Simulation summary

We ran DFT-PBEsol on Sc2InCu3O6 (scandium indium copper oxide) [C2/m] and found that its density is 5.230 g/cm³, its avg. NN distance r_NN is 1.899 angstrom, its a-axis lattice constant is 5.618 angstrom, its cell parameter along the b axis is 9.736 angstrom, its lattice constant c is 6.000 angstrom and its β (conventional cell) is 108.1 degrees.
We ran DFT-r2SCAN on Al3B5GaN12Sc3 [P31m] and found that its density is 3.716 g/cm³, its avg. NN distance r_NN is 1.698 angstrom, its a-axis lattice constant is 5.168 angstrom, its lattice constant c is 9.807 angstrom, its average distance d_avg from Ga to the 4 nearest atoms is 1.993 angstrom and its average distance d_avg from B to the 4 nearest atoms is 1.702 angstrom.